Simulation summary

trigonal InAlN$_2$ (P3m1) by PBEsol0 → calculated band gap 2.7 eV [observed: Al0.5In0.5N (alloy, wurtzite, P63mc): optical gap 2.56 eV (film, sputtered on sapphire, degenerate n-type 10^20-10^21 cm-3, Burstein-Moss shifted)]
hexagonal niobium phosphide (NbP) (P6$_3$/mmc) by PET-OMat-S (machine-learned potential) → volume 20 Å³/atom
Ti3InN4 (Pm-3m) by DFT (PBEsol) → Poisson's ratio (Hill average) 0.268, longitudinal speed of sound in a polycrystal 8.365 km/s, transverse speed of sound in a polycrystal 4.707 km/s, elastic Debye temperature 718.9 K
molybdenum disulfide (MoS$_2$), atomically thin sheet, ε = +3% along the shortest lattice translation, zero transverse strain by PET-OMat-S (machine-learned potential) (remark: without LO-TO splitting) → highest zone-center phonon 453 cm-1
tetragonal MnGe$_4$Se$_2$Te$_3$ (I4mm), uniaxial [001] strain of +1% by DFT (PBE) → mean transverse strain -0.071 %
tetragonal Hf$_2$Ag (I4/mmm), +1.5% isotropic strain within the (001) plane by AM05 → volume 20 Å³/atom
PtPd2NiGe4 (Pm) by DFT (PBE) → volume 16 Å³/atom
Sr2TiVO6 (P4/mmm) by DFT (LDA) → density of states within about 0.2 eV of the Fermi level 0.262 states/eV per atom, spin polarisation near the Fermi level 31.54 %, largest spin moment on one atom 0.462 μB